(110)-oriented WIr2Al surface (P4/mmm), thickness t = 4.0 Å / r2SCAN+SOC / WF 4.90 eV